According to HISS, interstitial H in amorphous In-Zn oxide (In:Zn = 1:3) (mean over sites) (remark: a learned potential made the glass; not checked against measurements; leaves out levels buried in the valence band, so may be too shallow; some of its traps are shallow in r2SCAN, and may ionise in a larger cell) has a filled Kohn-Sham defect level relative to the conduction band minimum (charge -1, as a hydroxyl beside two trapped electrons) of -0.78 eV.
According to HISS, hydrogen–vacancy complex (one H in V_O) in low-density amorphous InGaZnO4 with ρ = 5.24 g/cm³ (average over sites) (remark: a learned potential made the glass; not checked against measurements; leaves out levels buried in the valence band, so may be too shallow; some of its traps are shallow in r2SCAN, and may ionise in a larger cell) has an occupied defect-state KS energy minus CBM energy, charge -1 of -1.49 eV.
At the r2SCAN level, hydrogen-occupied oxygen vacancy (one H) in a-In-Ga-Zn-O, metal atomic ratio In:Ga:Zn = 5:1:6 (average over sites) (remark: a learned potential made the glass; not checked against measurements; leaves out levels buried in the valence band, so may be too shallow; some of its traps are shallow in r2SCAN, and may ionise in a larger cell) shows an occupied defect-state KS energy minus CBM energy, charge -1 of 0.00 eV.